Relaxed structures from a DFT study of Si on In's site at the perfect screw dislocation in InP (F-43m)

They can include metastable forms and reference structures, such as a clean host or a free molecule. Learned potentials proposed many of the starting structures, and made any amorphous part.

The defect in the dipole's cell (In287P288Si, charge -1), relaxed in r2SCAN:
576
Lattice="22.1075 -20.4519 2.0873 21.4886 20.4519 -2.0897 0 0 16.707" pbc="T T T"
In 31.323 10.642 -1.002
P 14.397 9.723 -0.805
P 28.892 9.858 -0.774
In 14.393 7.17 -0.712
P 26.501 6.39 -0.573
P 21.653 9.801 -0.564
In 16.805 10.59 -0.64
In 24.066 10.667 -0.601
P 16.806 13.142 -0.602
In 26.464 14.107 -0.624
P 19.254 6.372 -0.545
In 21.66 7.247 -0.519
P 24.058 13.226 -0.528
In 19.208 14.021 -0.505
In 19.282 3.822 -0.388
P 19.188 16.571 -0.334
In 21.582 17.457 -0.311
P 28.723 -0.36 0.049
P 21.488 20.002 0.001
P 39.979 -0.49 0.056
In 42.359 0.407 0.051
In 6.024 0.498 0.117
In 31.163 0.603 0.054
In 14.704 -3.076 0.413
P 5.919 3.038 0.421
In 29.116 -2.922 0.507
In 37.39 3.731 0.48
P 12.352 -4.047 0.745
P 34.984 2.821 0.67
In 8.326 3.854 0.677
P 31.624 -7.222 0.827
In 12.289 -6.566 0.829
P 8.33 6.42 0.777
In 32.537 7.191 0.947
P 10.748 9.788 1.004
P 32.542 9.763 1.046
In 10.747 7.225 1.121
P 9.841 -7.249 1.198
In 34.045 -6.429 1.184
P 34.046 -3.873 1.178
In 13.172 10.605 1.243
In 30.133 3.895 1.335
P 30.086 6.442 1.261
In 27.695 10.7 1.348
P 13.231 2.892 1.374
P 15.617 6.338 1.413
P 27.699 13.264 1.43
P 11.154 -0.612 1.525
In 18.026 7.204 1.526
In 25.29 7.264 1.505
P 18.021 9.758 1.465
P 25.286 9.824 1.477
In 20.428 10.632 1.524
In 15.575 14.011 1.465
In 36.44 -3.029 1.626
In 7.344 -2.878 1.575
In 15.629 3.781 1.576
P 22.876 6.406 1.578
P 20.419 13.186 1.584
In 22.825 14.057 1.578
P 4.948 -3.786 1.657
P 27.731 2.773 1.652
P 20.495 2.964 1.732
In 22.89 3.855 1.733
P 22.794 16.611 1.758
Si 27.707 0.453 1.916
P 25.555 -0.322 2.021
In 13.464 0.385 2.001
P 18.212 -0.469 2.107
P 36.205 -0.511 2.064
In 20.603 0.422 2.056
In 38.634 0.356 2.124
In 2.374 0.453 2.098
P 7.241 -0.356 2.181
P 20.8 -17.495 2.428
In 23.198 -16.607 2.425
P 23.147 -3.792 2.373
In 18.288 -3.02 2.38
In 25.567 -2.921 2.421
P 15.889 -3.899 2.526
P 38.624 2.903 2.535
In 4.715 3.879 2.526
P 23.177 -14.05 2.571
In 18.323 -13.268 2.619
In 25.583 -13.18 2.644
In 20.741 -9.818 2.615
P 20.747 -7.252 2.554
In 23.157 -6.362 2.555
P 30.446 -3.781 2.609
P 15.913 -14.147 2.73
P 18.333 -10.701 2.675
P 25.583 -10.62 2.665
P 27.993 -7.191 2.697
In 15.894 -6.457 2.669
In 11.041 -3.02 2.704
In 27.991 -9.745 2.801
P 9.553 3.127 2.837
In 13.479 -9.877 2.9
P 13.489 -7.316 2.931
In 30.414 -6.335 2.873
In 31.329 0.571 2.853
In 33.782 3.756 2.88
P 33.78 6.331 2.98
In 9.487 0.592 3.093
In 32.872 -2.951 3.232
In 31.333 10.65 3.173
P 35.277 -7.297 3.295
In 8.631 -6.334 3.331
P 11.983 6.354 3.262
P 31.354 3.081 3.381
In 11.988 3.784 3.385
In 28.919 7.262 3.404
P 14.383 9.765 3.375
P 28.91 9.827 3.404
P 8.668 -3.759 3.526
In 14.394 7.206 3.467
In 16.798 10.613 3.536
In 26.459 14.098 3.545
P 19.244 6.355 3.631
P 26.52 6.364 3.558
P 21.648 9.792 3.611
In 24.06 10.658 3.574
P 16.788 13.167 3.57
P 24.054 13.216 3.644
P 37.668 -3.893 3.708
P 28.925 -0.239 3.744
P 16.855 2.917 3.712
In 26.541 3.796 3.716
In 21.65 7.236 3.658
In 19.194 14.037 3.674
In 3.702 -2.95 3.79
In 40.061 -3.02 3.847
P 24.118 3.001 3.827
In 19.262 3.801 3.793
P 19.163 16.59 3.844
In 21.562 17.469 3.869
P 39.966 -0.474 4.145
P 21.873 -0.44 4.125
In 16.903 0.381 4.13
In 24.261 0.466 4.12
P 14.463 -0.489 4.246
P 3.535 -0.416 4.175
In 42.356 0.411 4.186
P 21.458 20.016 4.177
In 35.001 0.261 4.33
In 5.906 0.457 4.255
In 21.914 -2.987 4.445
P 32.696 -0.765 4.404
P 24.423 -17.452 4.493
In 19.542 -16.667 4.535
P 19.515 -3.872 4.471
In 19.528 -6.429 4.639
P 26.773 -3.763 4.553
In 14.637 -3.036 4.587
In 29.177 -2.84 4.556
P 5.944 3.021 4.598
P 19.544 -14.102 4.692
P 26.804 -14.017 4.737
In 21.95 -13.217 4.664
P 21.957 -10.654 4.705
In 24.367 -9.773 4.738
P 17.124 -7.306 4.74
P 24.371 -7.208 4.662
In 37.373 3.726 4.683
In 17.12 -9.865 4.778
In 26.785 -6.332 4.755
In 14.707 -13.296 4.859
In 29.212 -13.158 4.919
P 14.715 -10.737 4.942
P 29.215 -10.603 4.905
P 12.198 -3.783 4.893
P 34.979 2.829 4.895
In 8.326 3.971 4.898
P 31.645 -7.218 5.007
In 12.232 -6.38 4.997
P 8.318 6.504 4.967
In 31.634 -9.773 5.136
In 32.558 7.192 5.127
P 10.752 9.809 5.182
P 32.551 9.765 5.218
In 10.755 7.248 5.296
P 9.835 -7.228 5.376
In 34.084 -6.454 5.383
P 34.093 -3.944 5.378
In 13.171 10.626 5.447
P 30.141 6.384 5.453
In 27.687 10.691 5.506
P 13.212 2.829 5.584
In 30.182 3.803 5.579
P 15.609 6.315 5.581
P 18.019 9.754 5.632
P 25.286 9.797 5.638
P 27.681 13.248 5.602
In 7.366 -2.922 5.724
P 22.88 6.397 5.745
In 18.018 7.196 5.699
In 25.301 7.23 5.656
In 20.427 10.633 5.696
P 20.423 13.19 5.75
In 15.577 14.008 5.663
In 22.831 14.065 5.747
P 4.954 -3.8 5.824
In 36.45 -3.044 5.815
P 27.75 3.026 5.825
In 15.613 3.751 5.759
P 20.504 2.96 5.898
In 22.903 3.846 5.903
P 22.806 16.622 5.921
In 27.862 0.485 6.032
In 9.461 0.556 6.046
P 18.224 -0.481 6.188
P 25.454 -0.401 6.222
In 20.616 0.413 6.168
P 36.438 -0.525 6.288
P 7.123 -0.414 6.306
In 38.784 0.362 6.287
In 2.361 0.456 6.304
In 13.355 0.347 6.431
In 18.278 -3.026 6.532
P 20.792 -17.493 6.592
In 23.191 -16.608 6.591
P 23.129 -3.829 6.559
In 25.535 -2.941 6.608
P 23.183 -14.049 6.741
P 20.737 -7.265 6.737
In 23.146 -6.386 6.737
P 15.881 -3.911 6.654
P 38.663 2.908 6.709
In 4.71 3.881 6.674
In 18.316 -13.271 6.8
In 25.589 -13.168 6.818
P 25.592 -10.609 6.836
In 20.736 -9.826 6.795
In 15.894 -6.467 6.825
P 30.447 -3.707 6.775
P 15.911 -14.149 6.924
P 18.328 -10.704 6.859
P 28.013 -7.176 6.869
In 13.482 -9.874 7.036
In 28.006 -9.738 6.968
P 13.481 -7.312 7.025
In 30.426 -6.272 7.022
P 9.543 2.992 6.966
In 11.044 -3.129 7.133
In 33.736 3.71 7.094
P 33.77 6.308 7.169
P 33.039 -0.394 7.292
In 31.327 10.64 7.345
In 32.883 -2.896 7.37
P 11.969 6.35 7.433
P 35.271 -7.275 7.528
In 8.608 -6.358 7.517
In 11.941 3.784 7.537
In 28.912 7.284 7.536
P 14.399 9.728 7.539
P 11.153 -0.612 7.614
In 14.393 7.174 7.638
P 28.901 9.841 7.564
P 8.616 -3.797 7.736
P 31.336 2.949 7.675
In 16.806 10.594 7.712
In 24.069 10.661 7.736
P 16.807 13.146 7.746
In 26.464 14.109 7.72
P 19.258 6.369 7.801
P 26.507 6.413 7.753
In 21.665 7.244 7.826
P 21.656 9.8 7.781
P 24.059 13.222 7.815
In 19.207 14.025 7.848
P 37.663 -3.898 7.916
P 16.889 2.928 7.887
In 26.534 3.856 7.92
In 40.053 -3.018 8.045
In 3.716 -2.934 7.955
P 24.121 2.999 8.002
In 19.284 3.818 7.959
P 19.188 16.577 8.015
In 21.583 17.461 8.041
P 28.948 -0.388 8.245
P 3.618 -0.395 8.348
P 21.787 -0.438 8.306
In 17.112 0.4 8.287
In 24.185 0.45 8.263
P 21.488 20.007 8.343
P 14.777 -0.534 8.389
P 39.973 -0.474 8.378
In 42.355 0.412 8.388
In 35.114 0.299 8.459
In 6.018 0.501 8.466
P 19.484 -3.868 8.643
In 21.887 -2.986 8.612
P 24.415 -17.446 8.665
In 19.564 -16.651 8.711
P 26.762 -3.796 8.735
In 21.962 -13.217 8.837
P 24.368 -7.225 8.84
In 19.51 -6.426 8.814
In 14.703 -3.076 8.761
In 29.177 -2.896 8.796
In 31.297 0.509 8.776
P 5.917 3.041 8.771
In 37.416 3.76 8.842
P 19.558 -14.092 8.866
P 26.807 -14.012 8.912
P 21.962 -10.657 8.88
In 24.371 -9.783 8.915
P 17.102 -7.296 8.918
In 26.779 -6.348 8.928
In 14.687 -13.28 9.038
In 17.104 -9.86 8.955
In 8.325 3.857 9.029
In 29.209 -13.131 9.125
P 14.689 -10.706 9.119
P 29.218 -10.576 9.092
P 12.352 -4.047 9.094
P 35.036 2.861 9.081
P 8.329 6.424 9.127
P 31.636 -7.177 9.176
In 12.289 -6.566 9.179
In 31.641 -9.746 9.311
In 32.563 7.225 9.29
P 10.746 9.798 9.353
P 32.555 9.793 9.398
P 9.841 -7.25 9.546
In 10.745 7.231 9.472
In 34.04 -6.331 9.565
P 34.005 -3.757 9.621
P 30.117 6.516 9.626
In 13.176 10.596 9.588
P 13.234 2.89 9.725
In 30.145 3.981 9.699
In 27.697 10.707 9.678
P 15.623 6.331 9.758
In 25.29 7.276 9.84
P 18.028 9.753 9.813
P 25.287 9.835 9.82
P 27.7 13.27 9.772
In 15.587 13.991 9.827
In 7.343 -2.876 9.924
P 11.158 -0.612 9.877
In 15.633 3.775 9.925
P 22.88 6.404 9.922
In 18.033 7.198 9.875
In 20.435 10.629 9.873
P 20.426 13.184 9.931
In 22.833 14.053 9.926
P 4.946 -3.784 10.003
In 36.434 -3.045 10.009
P 27.757 3.021 10.004
P 20.497 2.963 10.079
In 22.896 3.849 10.07
P 22.799 16.608 10.106
In 27.716 0.453 10.309
P 18.201 -0.471 10.449
P 25.338 -0.418 10.398
In 13.471 0.382 10.351
In 20.59 0.418 10.388
In 2.376 0.455 10.447
P 36.374 -0.513 10.503
P 7.238 -0.354 10.529
In 38.759 0.389 10.502
P 23.104 -3.839 10.724
In 18.284 -3.02 10.726
P 20.804 -17.489 10.771
In 23.201 -16.602 10.773
In 25.507 -2.954 10.768
P 23.183 -14.045 10.921
P 20.731 -7.267 10.906
In 23.137 -6.392 10.905
P 15.886 -3.895 10.876
P 38.67 2.931 10.889
In 4.716 3.879 10.878
In 18.334 -13.258 10.972
In 25.589 -13.173 10.995
P 18.333 -10.697 11.028
P 25.593 -10.612 11.016
In 20.74 -9.826 10.966
In 15.896 -6.452 11.019
P 30.454 -3.72 11.015
P 15.93 -14.124 11.088
P 28.009 -7.169 11.053
In 11.043 -3.018 11.056
In 13.49 -9.86 11.25
In 28.001 -9.727 11.152
In 30.43 -6.293 11.224
P 9.552 3.125 11.187
In 33.802 3.799 11.225
P 13.493 -7.303 11.282
P 33.785 6.367 11.34
In 9.486 0.59 11.442
In 31.337 10.674 11.521
P 35.289 -7.306 11.631
In 31.206 0.654 11.609
P 11.984 6.349 11.61
In 8.632 -6.329 11.678
In 11.988 3.779 11.735
In 28.898 7.326 11.738
P 14.393 9.745 11.714
In 32.851 -2.974 11.791
P 31.353 3.194 11.791
In 14.4 7.188 11.814
P 28.905 9.88 11.753
P 8.669 -3.754 11.876
P 26.497 6.442 11.93
In 16.806 10.596 11.888
In 24.065 10.655 11.927
P 16.804 13.149 11.925
In 26.463 14.098 11.895
P 19.25 6.352 11.984
In 21.656 7.235 12.004
P 21.653 9.791 11.962
P 24.058 13.214 11.997
In 19.208 14.025 12.027
P 37.692 -3.912 12.068
In 3.706 -2.95 12.14
P 16.858 2.916 12.066
In 19.266 3.796 12.143
In 26.51 3.886 12.053
In 40.083 -3.024 12.207
P 24.11 3.008 12.174
P 19.182 16.578 12.199
In 21.578 17.463 12.224
P 40.027 -0.478 12.53
P 3.534 -0.416 12.525
P 21.791 -0.448 12.492
P 28.97 -0.337 12.473
In 16.911 0.381 12.485
In 24.158 0.462 12.453
P 14.469 -0.486 12.601
In 42.406 0.413 12.554
In 5.906 0.456 12.606
P 21.477 20.009 12.551
In 35.257 0.381 12.656
P 24.424 -17.45 12.843
P 19.494 -3.877 12.824
In 21.89 -2.994 12.789
In 19.582 -16.648 12.89
P 26.738 -3.784 12.904
In 14.641 -3.032 12.941
P 19.559 -14.088 13.045
In 21.964 -13.212 13.018
P 24.36 -7.221 13.014
In 19.521 -6.431 12.991
In 29.138 -2.864 12.981
P 32.922 -0.598 13.045
P 5.942 3.019 12.951
In 37.434 3.772 13.027
P 26.803 -14.017 13.09
P 21.959 -10.653 13.058
In 17.123 -9.859 13.131
In 24.368 -9.78 13.092
P 17.118 -7.302 13.093
In 26.769 -6.341 13.106
In 14.717 -13.277 13.209
P 12.2 -3.774 13.246
P 35.033 2.898 13.238
In 8.324 3.965 13.25
In 29.211 -13.161 13.271
P 14.719 -10.721 13.296
P 29.211 -10.605 13.258
In 12.237 -6.37 13.35
P 8.315 6.497 13.319
P 31.628 -7.218 13.369
In 31.629 -9.78 13.489
In 32.547 7.228 13.468
P 10.752 9.793 13.53
In 10.754 7.234 13.645
P 32.55 9.794 13.571
P 9.838 -7.209 13.729
In 34.086 -6.543 13.725
P 34.136 -4.025 13.766
P 30.107 6.491 13.806
In 13.182 10.578 13.791
P 13.213 2.828 13.937
In 30.102 3.942 13.888
P 15.61 6.312 13.937
In 27.682 10.707 13.867
In 25.29 7.25 14.04
P 18.023 9.748 13.989
P 25.282 9.814 14.01
P 27.68 13.261 13.961
In 15.588 13.985 14.013
In 7.368 -2.922 14.077
In 15.615 3.748 14.115
P 22.874 6.407 14.105
In 18.021 7.19 14.052
In 20.431 10.626 14.05
P 20.43 13.183 14.107
In 22.837 14.06 14.104
P 4.957 -3.8 14.176
In 36.49 -3.08 14.171
P 27.708 3.055 14.163
In 22.895 3.857 14.243
P 20.5 2.962 14.259
P 22.813 16.616 14.28
In 9.462 0.553 14.396
In 27.716 0.52 14.493
P 18.215 -0.479 14.561
P 36.529 -0.55 14.622
P 25.35 -0.407 14.562
In 20.602 0.417 14.553
P 7.123 -0.414 14.659
In 38.868 0.382 14.667
In 2.375 0.451 14.667
In 13.358 0.346 14.786
In 23.206 -16.607 14.949
P 23.099 -3.835 14.908
In 18.276 -3.024 14.891
In 25.497 -2.946 14.942
P 20.812 -17.491 14.951
P 15.88 -3.908 15.012
In 4.712 3.875 15.031
P 23.186 -14.049 15.099
In 20.739 -9.823 15.148
P 20.73 -7.264 15.091
In 23.136 -6.391 15.085
P 38.68 2.917 15.063
In 18.336 -13.254 15.153
In 25.591 -13.174 15.175
P 18.332 -10.693 15.214
P 25.584 -10.617 15.194
P 27.986 -7.2 15.223
In 15.896 -6.463 15.182
P 30.375 -3.75 15.183
P 15.929 -14.117 15.277
In 27.998 -9.759 15.325
P 32.891 -0.606 15.309
P 9.542 2.99 15.319
In 13.485 -9.862 15.389
P 13.483 -7.303 15.381
In 30.394 -6.323 15.403
In 33.737 3.767 15.406
In 11.046 -3.127 15.489
P 33.759 6.34 15.51
In 32.832 -3.133 15.731
P 11.969 6.345 15.786
P 35.292 -7.33 15.861
In 8.61 -6.352 15.874
P 31.301 3.033 15.909
In 11.94 3.78 15.89
In 28.885 7.311 15.912
P 11.154 -0.611 15.968
P 8.618 -3.793 16.093
P 16.887 2.931 16.248
P 37.685 -3.919 16.268
In 3.722 -2.94 16.312
In 26.512 3.822 16.271
In 40.072 -3.029 16.394
P 24.097 3.013 16.361
In 35.095 0.31 16.593
In 24.199 0.476 16.63
P 3.626 -0.401 16.711
P 21.808 -0.43 16.692
In 17.108 0.404 16.657
P 14.775 -0.534 16.752
P 24.419 -17.45 17.027
P 19.488 -3.863 17.003
In 21.89 -2.98 16.972
In 19.585 -16.646 17.069
P 26.721 -3.814 17.068
P 19.561 -14.09 17.222
In 21.964 -13.216 17.194
P 21.957 -10.657 17.235
P 24.353 -7.229 17.192
In 19.514 -6.422 17.172
P 26.804 -14.019 17.27
In 17.106 -9.856 17.312
In 24.364 -9.786 17.272
P 17.105 -7.293 17.275
In 26.762 -6.368 17.285
In 14.69 -13.27 17.391
P 29.21 -10.594 17.448
In 29.206 -13.146 17.481
P 14.689 -10.701 17.473
In 31.637 -9.784 17.666
